Simulation summary

orthorhombic CsPbBrCl<sub>2</sub> (Pmn2<sub>1</sub>, No. 31) / MS2 / mean electron effective mass: 0.82 electron masses
rhombohedral BiI3 (R-3) / PBE+D3(BJ) / mean electron effective mass: 0.50 electron masses
monoclinic Ga<sub>2</sub>Al<sub>4</sub>As<sub>3</sub>Sb<sub>3</sub> (Pm, No. 6) / PW91 / mean electron effective mass: 0.06 electron masses
trigonal WSSe (P-3m1, No. 164), nanosheet, layer count 2 / r2SCAN+D3(BJ) (remark: doubtful) / mean electron effective mass: 0.33 electron masses
Hf3S4Se2 (Cm), sheet, 1 layer / r²SCAN (remark: doubtful) / mean electron effective mass: 0.41 electron masses
Janus SnSSe (P3m1, No. 156), nanosheet, 1 monolayer / revTPSS / mean electron effective mass: 0.33 electron masses
monoclinic HfSSe (Cm, No. 8), nanosheet, layer count 2 / GLLB-SC (remark: doubtful) / mean electron effective mass: 0.44 electron masses
orthorhombic PbI<sub>2</sub> (Cmce, No. 64), nanosheet, layer count 2 / LDA / mean electron effective mass: 0.25 electron masses
orthorhombic ordered Ge<sub>1.5</sub>Si<sub>1.5</sub>N<sub>4</sub> (Imm2, No. 44) / LDA / mean electron effective mass: 0.36 electron masses
monoclinic Cs<sub>2</sub>TiBrI<sub>4</sub>Cl (Cm, No. 8) / LDA / mean electron effective mass: 1.10 electron masses
rhombohedral ordered In<sub>0.8</sub>Al<sub>0.2</sub>P<sub>0.6</sub>As<sub>0.4</sub> (R3m, No. 160) / r²SCAN / mean electron effective mass: 0.06 electron masses
MgZn2CdO4 (Pm) / LDA / mean electron effective mass: 0.15 electron masses
Sb2S3 (R-3m), sheet, 2 layers / r2SCAN+D3(BJ) / mean electron effective mass: 0.16 electron masses
orthorhombic ordered Ba<sub>0.5</sub>Sr<sub>0.5</sub>ZrO<sub>3</sub> (Imm2, No. 44) / GGA-PBEsol / mean electron effective mass: 0.65 electron masses
monoclinic Cs<sub>5</sub>KZnSe<sub>4</sub> (Cc, No. 9) / GGA-PBEsol / mean electron effective mass: 0.26 electron masses
Cs5RbCl6 (P-3m1) / GGA-PBEsol / mean electron effective mass: 0.40 electron masses
tetragonal ScSiGeNbO<sub>8</sub> (I-4m2, No. 119) / LDA / mean electron effective mass: 2.09 electron masses
GaS (P-6m2), sheet, 1 layer / r2SCAN+rVV10 / mean electron effective mass: 0.55 electron masses
monoclinic InGa<sub>5</sub>P<sub>3</sub>SbAs<sub>2</sub> (Pm, No. 6) / MS2 / mean electron effective mass: 0.09 electron masses
PbNiI4 (C2/m), sheet, 1 layer / LDA (remark: doubtful) / mean electron effective mass: 1.00 electron masses
tetragonal WTeMo<sub>2</sub>O<sub>12</sub> (P4, No. 75) / r²SCAN (remark: doubtful) / mean electron effective mass: 0.26 electron masses
rhombohedral AlInO<sub>3</sub> (R3c, No. 161) / GGA-PBE / mean electron effective mass: 0.30 electron masses
rhombohedral ordered PbS<sub>0.6</sub>Te<sub>0.4</sub> (R-3m, No. 166) / GGA-PBEsol (remark: doubtful) / mean electron effective mass: 0.12 electron masses
monoclinic BiSb<sub>5</sub>Te<sub>9</sub> (Cm, No. 8), nanosheet, 1 monolayer / LDA / mean electron effective mass: 0.09 electron masses
rhombohedral ZnGeSn<sub>2</sub>O<sub>6</sub> (R3, No. 146) / LDA / mean electron effective mass: 1.46 electron masses
orthorhombic K<sub>3</sub>TaNbSbO<sub>9</sub> (Amm2, No. 38) / GGA-PBE / mean electron effective mass: 0.45 electron masses
monoclinic ordered NiCl<sub>1.5</sub>Br<sub>0.5</sub> (C2/m, No. 12) / rev-vdW-DF2 (remark: doubtful) / mean electron effective mass: 1.17 electron masses
monoclinic Mg<sub>2</sub>CdZn<sub>3</sub>O<sub>6</sub> (Cm, No. 8) / r2SCAN+D3(BJ)-ATM / mean electron effective mass: 0.24 electron masses
monoclinic Sc<sub>2</sub>TiSiO<sub>7</sub> (Cm, No. 8) / RPBE / mean electron effective mass: 3.14 electron masses
trigonal BaSr<sub>2</sub>Ti<sub>3</sub>O<sub>9</sub> (P3m1, No. 156) / LDA / mean electron effective mass: 0.92 electron masses
Zn5SSe2Te2 (R3m) / GGA-PBEsol / mean electron effective mass: 0.09 electron masses
trigonal Sc<sub>2</sub>Ge<sub>2</sub>S<sub>5</sub> (P-3m1, No. 164), nanosheet, layer count 2 / rev-vdW-DF2 / mean electron effective mass: 0.26 electron masses